Task: estimate the HSE06 at r2SCAN's lattice result for Mg on Si's site next to interstitial H in α-quartz SiO2 (P3221) (charge -1, C1 symmetry, local vibrational mode: the 2nd highest of 3, a bend or wag of H across its bond to O, in a phonon gap) (remark: its lab check passed, but had no case like this).
Answer: ω_harm (72-site cell, 1 k-point) 1035 1/cm

Task: estimate the rev-vdW-DF2 result for the band of the Ge-C stretch of CH3 bonded to Ge (mixed with the motion of the slab's own bonds; one mode per cell) at the reacting site after the step SiH3CH3(g) → SiH3* + CH3* (at the two atoms of one dimer (bare Ge and bare Ge)) on otherwise H-passivated Si(001)-(2×1) surface (slab model with a cell area of 2.4 nm²) (remark: the product may have lower forms).
Answer: harmonic wavenumber 546 1/cm